DFT results

a search for hops corrected in HSE06 (with a learned potential, which alone relaxed some or all structures) run on MgZn4O5 (space group P3m1) (remark: here with no correction for the supercell's size) finished: HSE06 migration barrier of interstitial H along the lowest-energy path = 0.745 eV
a search for hops corrected in HSE06 (with a learned potential, which alone relaxed some or all structures) run on trigonal KSr₂ScSi₂O₈ (space group P3̄m1) finished: HSE06 migration barrier of interstitial H along the lowest-energy path = 0.628 eV
HSE06 (on a learned potential's structures, which DFT didn't relax again where its forces were small, with any size correction from that potential's own relaxations, and in HSE06's lattice) run on monoclinic scandium titanium oxide (Sc₂Ti₂O₇) (space group C2/m) finished: HSE06 migration barrier of interstitial H along the lowest-energy path = 0.463 eV
HSE06 (on a learned potential's structures, which DFT didn't relax again where its forces were small, with any size correction from that potential's own relaxations, and in HSE06's lattice) run on cubic magnesium vanadium oxide (Mg₆VO₈) (space group Fm3̄m) finished: HSE06 migration barrier of interstitial H along the lowest-energy path = 1.529 eV